compound  symmetry  system  functional  result
ScTiAg8  P4/m  -  DFT (r2SCAN)  lowest optical phonon at the zone centre (negative if imaginary) 82.05 cm⁻¹
BiAuNaRb  Ama2  -  DFT (PBEsol)  lowest optical phonon at the zone centre (negative if imaginary) 21.66 cm⁻¹
Ga3PSb2  I-4m2  at 1.5 GPa  PET-OMat-S (machine-learned potential)  mean lattice thermal conductivity at 300 K 14.79 W/(m K); lattice thermal conductivity across the c axis at 300 K 16.16 W/(m K); mean lattice thermal conductivity at 300 K with a single isotope of each element 15.06 W/(m K)
Sn3S3Se2Te  P3m1  -  rVV10  lowest optical phonon at the zone centre (negative if imaginary) 18.04 cm⁻¹